Task: estimate the WC result for In3GaAs3Sb [P4/mmm].
Answer: density of states within about 0.2 eV of the Fermi level 0.533 states/eV per atom

Task: estimate the DFT-PBEsol result for NiIn4Ag [P4/mmm] (+0.5% biaxial strain in the (001) plane).
Answer: density of states within about 0.2 eV of the Fermi level 0.414 states/eV per atom, energy relative to the unstrained cell 0.264 meV/atom and mean in-plane stress, positive in tension 0.560 GPa

Q: What does DFT-PBEsol give for HfCuSiAs [P4/nmm] (+2.25% shear strain between [001] and [100])?
A: The density of states within about 0.2 eV of the Fermi level is 0.177 states/eV per atom, the energy relative to the unstrained cell is 2.028 meV/atom and the shear stress is 1.889 GPa.

Q: What does MGGAC give for Ni7Ir [P4/mmm]?
A: The density of states within about 0.2 eV of the Fermi level is 1.185 states/eV per atom, the spin polarisation near the Fermi level is -62.53 % and the largest spin moment on one atom is 0.818 μB.

Q: What does r²SCAN+rVV10 give for Pd2Pt4Ge3 [Amm2] (+1% uniaxial strain along [010])?
A: The density of states within about 0.2 eV of the Fermi level is 0.220 states/eV per atom.

Task: estimate the DFT-PBEsol result for Co2Ir2NiAg [Amm2].
Answer: density of states within about 0.2 eV of the Fermi level 1.424 states/eV per atom, spin polarisation near the Fermi level -15.20 % and largest spin moment on one atom 1.558 μB

Q: What does hybrid DFT (HSE06) give for HfTiRh6 [P4/mmm] (+2.4% biaxial strain in the (001) plane, other dimensions held)?
A: The density of states within about 0.2 eV of the Fermi level is 0.663 states/eV per atom, the energy relative to the unstrained cell is 27.07 meV/atom and the mean in-plane stress, positive in tension is 11.84 GPa.

Task: estimate the r²SCAN+rVV10 result for TaWIrRh5 [Amm2].
Answer: density of states within about 0.2 eV of the Fermi level 0.548 states/eV per atom